Calculated properties

When a neutral Ga vacancy (V(Ga)) in GaTa₄Se₈ in F4̄3m (Ga-rich conditions) is calculated with DFT (r2SCAN) (remark: Another defect let the crystal relax to a form that is 6 meV per atom lower, so the crystal may be unstable, though in a metal so small a gain may come from the sampling of k-points), the unrelaxed formation energy is 1.12 eV and the change of net moment is 0.0 μB.
We ran r2SCAN with HSE06 band edges on an Ag interstitial (Agᵢ) in carbon (C) in Fd3̄m and found that its unpaired electrons (charge +1) is 0.00, its unpaired electrons (charge 0) is 1 and its unpaired electrons (charge -1) is 0.00.
When the (010) face of ZrPd₅ in Cmmm (terminated by 2 Pd, with ZrPd beneath) is calculated with DFT (r2SCAN), the work function is 4.6 eV.
When the (010) face of CuAlCOCl₄ in P1̄ (terminated by a half-occupied layer of Cl, with O beneath) is calculated with r2SCAN+rVV10, the outer atoms move out from slab middle (Cl) is -0.08 Å.
We ran r2SCAN+rVV10 on a random alloy of Mg0.625Mn0.375Te in P63mc and found that its volume is 33 Å³/atom.
When I-site Te (Te(I)) in α-zirconium(II) iodide (crystallographic site 2e at (0.95, 0.25, 0.65), synthesis conditions most favoring the defect) is calculated with r2SCAN+rVV10 with HSE06 band edges, the formation energy with Fermi level in mid gap is 0.44 eV.
We ran r2SCAN+rVV10 on HfSiTe4 in Cmc21 and found that its formation energy is -0.5 eV/atom.
When a neutral Cu vacancy (V(Cu)) in delafossite LaCuO₂ (Cu-rich conditions) is calculated with DFT (r2SCAN), the unrelaxed formation energy is 2.46 eV and the change of net moment is 1 μB.
When a Mg interstitial (Mgᵢ) in Na₆MgS₄ in P6₃mc is calculated with r2SCAN with HSE06 band edges (remark: further charges may be stable), the emission width at 300 K (hole capture at charge 0) is 0.58 eV.
We ran r2SCAN+rVV10 with HSE06 band edges on Zn-site Al (Al(Zn)) in ZnInAsTe in R3m (in the growth environment that most promotes this defect) and found that its formation energy with Fermi level at valence band top (charge +1) is -0.40 eV and its formation energy with Fermi level at valence band top (charge 0) is 0.61 eV.
We ran r2SCAN with HSE06 band edges on P vacancy in Ba3(BO3)P in P63/mmc (in the growth that favours it most) (remark: further charges may be stable) and found that its formation energy with Fermi level in mid gap is 0.43 eV.
We ran r2SCAN with HSE06 band edges on an O interstitial (Oᵢ) in CaY₂O₄ in Cmcm and found that its zero phonon line (hole capture at charge -2) is 2.56 eV, its relaxation energy (hole capture at charge -2) is 1.31 eV, its mean phonon energy (hole capture at charge -2) is 38 meV, its lower bound on the Huang Rhys factor (hole capture at charge -2) is 34.8, its classical barrier to nonradiative capture (hole capture at charge -2) is 0.30 eV and its emission peak if radiative (hole capture at charge -2) is 1.25 eV.
When the (101) face of LaRh₂Si₂N in I4/mmm (Rh-terminated, with Si beneath and, on the other side, La-terminated, with Rh beneath) is calculated with DFT (r2SCAN), the mean surface energy is 1.90 J/m² and the mean tensile surface stress averaged over directions is 0.8 N/m.
We ran r2SCAN+rVV10 on Sb₂Si₃O₉ in P6₃/m and found that its volume is 13 Å³/atom.
When O-site N (N(O)) in BaGa₂Ge₂O₈ in P2₁/c (atomic position 4e: 0.01, 0.08, 0.3) is calculated with hybrid DFT (HSE06), the transition level above valence band (+3/+2) is 1.27 eV, the transition level below conduction band (+3/+2) is 4.05 eV, the transition level above valence band (0/-1) is 3.26 eV and the transition level below conduction band (0/-1) is 2.06 eV.
When the (010) face of RbTiBr₃ in P1̄ (RbBr-terminated, with 2 Br beneath) is calculated with r2SCAN+U+rVV10, the tensile surface stress averaged over directions is 0.0 N/m.
We ran hybrid DFT (HSE06) on Ta-site Mo (Mo(Ta)) in tritantalum pentanitride (Ta₃N₅) in Cmcm (Wyckoff position 8f (0, 0.13, 0.56)) and found that its emission width at 300 K (hole capture at charge 0) is 0.52 eV.
We ran DFT (r2SCAN) on Ga on Hf's site next to Ta on Hf's site in HfZrO4 in Pc (an ordered alloy) (remark: the host may rearrange around Ga_Hf–Ta_Hf(+2)) and found that its transition level above valence band (+2/+1) is -0.29 eV.
We ran r2SCAN+rVV10 with HSE06 band edges on Se-site F (F(Se)) in AgCdInSe₃ in Cm (site at 0.5 0 0.25, multiplicity 2, Wyckoff letter a) and found that its transition level above valence band (+1/0) is 0.73 eV and its transition level below conduction band (+1/0) is 0.01 eV.
We ran DFT (r2SCAN) on the (110) face of schiavinatoite (NbBO₄) (terminated by 2 O, with NbB beneath, from the bulk band edges) and found that its electron affinity is 5.2 eV.
When a random alloy of Y2Sc2Ir7Ge6 in Im-3m is calculated with DFT (r2SCAN), the mixing energy is 5.1 meV/atom, the interaction parameter is 0.087 eV per shared site, the density is 12.1 g/cm³ and the volume above Vegard's law is 0.0 %.
We ran r2SCAN with HSE06 band edges on Li on Ca's site in CaAl4S7 in Pmn21 (in the growth that favours it most) and found that its formation energy with Fermi level at valence band top (charge +1) is 0.65 eV, its formation energy with Fermi level at valence band top (charge 0) is 0.73 eV and its formation energy with Fermi level at valence band top (charge -1) is 1.98 eV.
We ran DFT (r2SCAN) on the (101) face of CuPdRhS₄ in Imma (terminated by a half-occupied layer of Rh, with Cu beneath) and found that its surface energy is 0.9 J/m2.
We ran r2SCAN+rVV10 with HSE06 band edges on F on Te's site in Mg4TeSe2S in P-4m2 (in the growth that favours it most) and found that its formation energy with Fermi level in mid gap is 0.97 eV.